First-principles data

PBE0-D3(BJ)//ωB97X-D3(BJ) gives gaseous Mo(OSi(NH2)3)(N(CH3)2)3 an E(singlet) − E(triplet) of 14.2 kJ/mol.

PBE0-D3(BJ)//ωB97X-D3(BJ) predicts that gaseous Pt(OH)2F4 (remark: the singlet is spin-contaminated, so the true gap may be twice this; strong spin-orbit coupling is left out) has an E(singlet) − E(triplet) of 9.0 kJ/mol.